[r²SCAN+rVV10] α-cristobalite SiO2(101) with 4.9 Cl per nm², etch step (*O)2SiCl2 + Cl2(g) → (*O)SiCl3 + *OCl (Cl2 breaking the Si-O back bond; once the site has reacted with 1 HCl), 1.63 nm² cell: length of the newly formed Si–Cl bond in the product = 2.01 Å, length of the newly formed O–Cl bond in the product = 1.69 Å
[r²SCAN+rVV10] Si₀.₅Ge₀.₅(100) (2×1) reconstruction with one Cl on each atom of the dimers, etch step (*Ge)2(*GeCl)SiCl + Cl(g) → (*Ge)(*GeCl)SiCl2 + *Ge• (Cl• breaking the Si-Ge back bond, from the Si side), Si site, starting bonds (Å): Cl 2.04, Ge 2.38, Ge 2.39, Ge 2.46, cell 1.22 nm² (remark: a structure isn't fully relaxed; its electronic state is in doubt; one random arrangement of the alloy): length of the newly formed Si-Cl bond in the product = 2.09 Å